{"formula": "HfSnO4", "sg": "I-4m2", "case": "+1.6% biaxial strain in the (110) plane, other dimensions held", "xc": "PET-OMAD-S (machine-learned potential)", "energy relative to the unstrained cell [meV/atom]": 7.666, "mean in-plane stress, positive in tension [GPa]": 5.383}
{"formula": "BeAg2GeS4", "sg": "I-4, #82", "case": "sheared by +3.38% between the [110] and [001] axes", "xc": "DFT-PBEsol", "energy relative to the unstrained cell [meV/atom]": 1.858, "shear stress [GPa]": 0.928}